Calculated properties

Task: estimate the r2SCAN with spin–orbit coupling result for electrons in YAlS3 (space group Pnma).
Answer: maximum power factor per unit relaxation time (PF/τ) at 300 K 19 ×10¹⁰ W/(m K² s), maximum power factor per unit relaxation time (PF/τ) at 600 K 45 ×10¹⁰ W/(m K² s) and maximum power factor per unit relaxation time (PF/τ) at 900 K 58 ×10¹⁰ W/(m K² s)

Q: What does r2SCAN with spin–orbit coupling give for valence-band holes in CuInS₂ (copper indium disulfide) (space group R3m) (remark: The undoped crystal's own electrons and holes change the coefficient by 10 μV/K or more up to 10²⁰ per cm³ at 300 K, up to 10²⁰ at 600 K and up to 10²¹ at 900 K, and the second set's often at heavier doping and lower temperature too. Those values, of which some even have their sign reversed, hang on the overlap, and on giving electrons and holes the same relaxation time. r2SCAN can close a real gap. HSE06 gives these bands a gap of 0.02 eV)?
A: The thermoelectric power at 300 K and a carrier density of 1e+18 cm⁻³ is -31 μV/K, the thermoelectric power at 300 K and a carrier density of 1e+19 cm⁻³ is -25 μV/K, the thermoelectric power at 300 K and a carrier density of 1e+20 cm⁻³ is 32 μV/K and the thermoelectric power at 300 K and a carrier density of 1e+21 cm⁻³ is 55 μV/K.